| Crystal | Symmetry | Case | Functional | Result |
|---|---|---|---|---|
| CaBiGaB2O7 | Cmm2 | - | DFT (r2SCAN) | elastic tensor component C11 291 GPa; elastic tensor component C12 106 GPa; elastic tensor component C13 96.5 GPa; elastic tensor component C22 273 GPa; elastic tensor component C23 86.5 GPa; elastic tensor component C33 245 GPa |
| Cu2S2Se2SiZn | C2, No. 5 | conduction electrons | HSE06 with spin–orbit coupling | thermoelectric power at 600 K and a carrier density of 1e+18 cm⁻³ -381 μV K⁻¹; thermoelectric power at 600 K and a carrier density of 1e+19 cm⁻³ -195 μV K⁻¹; thermoelectric power at 600 K and a carrier density of 1e+20 cm⁻³ -90 μV K⁻¹ |